formula & space group & system & theory & remark & ⁹¹Zr isotropic hyperfine coupling constant [MHz] \\
\hline
monoclinic O2Zr & P21/c & vacant O site next to Cl on the O site, charge 0, spin 1/2, on the O site with 3 Zr at a mean 2.09 Å and the O site with 3 Zr at a mean 2.09 Å, about C1 symmetry, nucleus: Zr with 6 O at 2.03 to 2.32 Å, 4.01 Å from the atom with the most spin & r2SCAN on HSE06 geometries & hardly checked against measurements for such a metal; much of the isotropic part may be the PAW potential's error; the isotropic part is numerically unsure by about 3 MHz; the orbital term is left out, and may be large; the isotropic part lacks core polarization; in a test radical the isotropic part was over 25% off the all-electron value & 14.9 \\